First-principles data

compound, space group, case, method, remark, result, experiment
MgHfZn4, P6/mmm, -, PBEsol, -, density of electronic states g(E) within roughly 0.2 eV on either side of the Fermi level 0.295 states/eV per atom; G_VRH 52.19 GPa; aggregate Young's modulus Y (VRH) 129.4 GPa; elastic stiffness c11 201.1 GPa; elastic stiffness c12 49.05 GPa; elastic stiffness c13 33.99 GPa, -
Ca2RhZn3, R-3m, -, vdW-DF-C09, -, density of electronic states g(E) within roughly 0.2 eV on either side of the Fermi level 0.595 states/eV per atom, -
Ca₃MgN₄Rh₄, "I4̄2m, no. 121", -, PBEsol, -, B_0 117 GPa, -
ordered ZnS₀.₂Te₀.₈, "R3m, no. 160", -, Stillinger-Weber (force field), -, lowest ω_opt(Γ) (< 0 if imaginary) 36.90 cm⁻¹, -
AuHfInNb₃, "P1, no. 1", -, r2SCAN, -, mean atomic volume 18.9 Å3/atom, -
BCCo₂In₂Ni₄, "I4/mmm, no. 139", same cell size and shape as Ir₂Ni₄In₂BC, r2SCAN, -, density of electronic states g(E) within roughly 0.2 eV on either side of the Fermi level 0.423 states/eV per atom; spin polarization ratio near the Fermi energy 1.32 %; maximum spin magnetic moment on a single atom 1.508 Bohr magnetons, -
InN₂ZnZr₄, "P6̄m2, no. 187", -, PBEsol, -, bulk resistivity at room temperature 65.0 μΩ-cm, -
Sc2In3N5, Imm2, -, PBEsol, -, theoretical band gap 0.98 eV, -
MgV2O2F8, C2/m, -, HSE06+D3(BJ), -, G_VRH 11.56 GPa; aggregate Young's modulus Y (VRH) 29.92 GPa; polycrystalline Poisson's ratio ν (Hill average) 0.295, -
O₈P₂SrZr, "C2/m, no. 12", -, MACE-MPA-0+D3(BJ) (machine-learned potential), -, mean atomic volume 14.2 Å3/atom, -
Cl₃Cs₂FH₂, "Fmm2, no. 42", uniaxial strain ∥ [100]: +1.2%, r2SCAN, -, lowest ω_opt(Γ) (< 0 if imaginary) 14.89 cm⁻¹; one-third of the trace of the high-frequency dielectric tensor 2.289; static refractive index n(0) averaged over directions 1.513, -
zinc blende MgSe, "F4̄3m, no. 216", (111) plane strained biaxially by -1.2%, PBEsol, -, one-third of the trace of the high-frequency dielectric tensor 4.734; static refractive index n(0) averaged over directions 2.176; birefringence n_∥ − n_⊥ relative to the optic axis 0.004, "unstrained MgSe (rock salt, Fm-3m): electronic permittivity = 5.9, refractive index = 2.44 (at 589 nm)"
SnTi₂V, "P4/mmm, no. 123", -, HSE06, without LO-TO splitting, highest Γ-point phonon frequency 300 cm⁻¹, -
F₆InLa, "Fm3̄m, no. 225", -, PBEsol, -, G_VRH 26.10 GPa; aggregate Young's modulus Y (VRH) 70.24 GPa; elastic stiffness c11 191.8 GPa; elastic stiffness c12 17.70 GPa; elastic stiffness c44 8.01 GPa, -
Al₂CaO₆Sn, "R3, no. 146", -, LDA, -, theoretical band gap 2.75 eV, -
ordered In₀.₇₅Al₀.₂₅P, "I4̄2m, no. 121", (100) plane strained biaxially by -0.8%, PBEsol, doubtful, one-third of the trace of the high-frequency dielectric tensor 10.23; static refractive index n(0) averaged over directions 3.199, -
GaSiTi, "Cmcm, no. 63", "+1.6% strain along the [010] axis, no transverse cell relaxation", r2SCAN, -, lowest ω_opt(Γ) (< 0 if imaginary) 103.2 cm⁻¹, -
Cs₂Mg₂PSb, "P4mm, no. 99", -, TASK, -, direction-averaged hole mass m_h (harmonic mean) 0.768 m_0, -
RbPtO6I, P312, +0.8% biaxial strain in the (11-20) plane, PBEsol, -, lowest ω_opt(Γ) (< 0 if imaginary) 63.23 cm⁻¹; one-third of the trace of the high-frequency dielectric tensor 4.154; static refractive index n(0) averaged over directions 2.038, -
Li₂RaSe₄Si, "I4̄2m, no. 121", -, MS0, -, mean atomic volume 26.2 Å3/atom, -
AuPd₃Pt₈, "C2/m, no. 12", -, MACE-MPA-0 (machine-learned potential), -, mean atomic volume 15.8 Å3/atom, -
N₂Sr, "I4/mmm, no. 139", -, r2SCAN, -, Debye temperature Θ_D from the average sound velocity 406.6 K, -
AgF₆GeTl, "P312, no. 149", -, r2SCAN, -, theoretical band gap 3.63 eV, -
Ag₂AlAu₂, "C2/m, no. 12", -, PET-OMAD-S (machine-learned potential), doubtful: the cell and its end members may not have kept one structure, alloy formation enthalpy from the I4/m parent compounds Au₄Al and Ag₄Al -41.17 meV atom⁻¹, -